First-principles data

Formula	Case	Theory	⟨r(Ta–O_carboxyl)⟩ [Å]	Mean Ta=O distance [Å]	Mean bond length ⟨Ta–OH⟩ [Å]	Number of H-bonds donated by the solute to the outer waters	Number of solute–outer water hydrogen bonds with the solute as acceptor
aqueous [TaO(C3H2O4)(OH)3]²⁻	octahedral, singlet, ligand bound by 2 carboxyl O; ligand, in any protonation state: malonate	B3LYP-D4/C-PCM with 12 explicit outer waters	2.162	1.805	2.004	3	8